DFT results

1. Sn2Ag3Ni3 (Pmm2, no. 25), neutral tin vacancy (site 2 of 2), cell size N_atoms = 32: HISS electronic density of states near the Fermi level (within about 0.4 eV) 0.358 states/eV per atom
2. CoIrSrSi2 (I-4m2, no. 119), manganese on the cobalt site, site fraction 1/5: DFT-r2SCAN electronic density of states near the Fermi level (within about 0.4 eV) 0.376 states/eV per atom, spin polarization near EF -10.87 %, total magnetization of the cell 2.057 Bohr magnetons, largest atomic spin magnetic moment 3.155 Bohr magnetons
3. Pd4Au2Ag (P1), neutral Pd vacancy (site 8 of 8), 28-atom cell: DFT-PBEsol electronic density of states near the Fermi level (within about 0.4 eV) 1.024 states/eV per atom
4. Al4Ga2PdLa (P4/mmm, no. 123), gold on the palladium site, site fraction 1/4: DFT (LDA) electronic density of states near the Fermi level (within about 0.4 eV) 0.238 states/eV per atom
5. WAl5 (P6322), Ge substituting for Al (site 1 of 3), 1 in 40: DFT-r2SCAN electronic density of states near the Fermi level (within about 0.4 eV) 0.191 states/eV per atom
6. Sn6GeSi3 (P1, no. 1): OFR2 electronic density of states near the Fermi level (within about 0.4 eV) 0.140 states/eV per atom
7. Ag5Au7 (C2/m, no. 12), neutral silver vacancy (next to 2 Ag and 10 Au), cell size N_atoms = 36: DFT-HSE06 electronic density of states near the Fermi level (within about 0.4 eV) 0.221 states/eV per atom
8. Co14FeGe (P4/mmm, no. 123), neutral interstitial oxygen atom, cell size N_atoms = 32: DFT (LDA) electronic density of states near the Fermi level (within about 0.4 eV) 1.382 states/eV per atom, spin polarization near EF -22.46 %, total magnetization of the cell 42.31 Bohr magnetons, largest atomic spin magnetic moment 2.346 Bohr magnetons
9. Ni3Si (Pm-3m): rev-vdW-DF2 electronic density of states near the Fermi level (within about 0.4 eV) 0.635 states/eV per atom
10. Hf2ZrNbN4 (P4/mmm), neutral Nb vacancy, 32-atom cell: OFR2 electronic density of states near the Fermi level (within about 0.4 eV) 0.345 states/eV per atom
11. In2Ca (P63/mmc, no. 194), silver on the indium site, Ag doping level: 4.17%: DFT (LDA) electronic density of states near the Fermi level (within about 0.4 eV) 0.237 states/eV per atom
12. SrPt4B (P6/mmm), neutral Pt vacancy (6-fold site), 36-atom cell: DFT-r2SCAN electronic density of states near the Fermi level (within about 0.4 eV) 0.453 states/eV per atom
13. Mo2NbSe2Te4 (P3m1, no. 156), neutral molybdenum vacancy (site 2 of 2), cell size N_atoms = 36: r2SCAN+rVV10 (remark: doubtful: the cells may differ in a second way, such as a distortion that only some of them made, so their differences needn't come from the stated change) electronic density of states near the Fermi level (within about 0.4 eV) 0.497 states/eV per atom
14. CuPt2Y (I4/mmm, no. 139), tantalum on the yttrium site, site fraction 1/8: r2SCAN+SOC electronic density of states near the Fermi level (within about 0.4 eV) 0.333 states/eV per atom
15. V2Mo2S3Se5 (Pm, no. 6), chromium on the molybdenum site (next to 4 S and 2 Se), site fraction 1/4: MVS (remark: doubtful: the cells may be in different spin or electronic states, so their differences needn't come from the stated change) electronic density of states near the Fermi level (within about 0.4 eV) 0.389 states/eV per atom, total magnetization of the cell 3.084 Bohr magnetons
16. ZnPtRhHf (I-4m2, no. 119), nickel on the platinum site, site fraction 1/8: HISS electronic density of states near the Fermi level (within about 0.4 eV) 0.220 states/eV per atom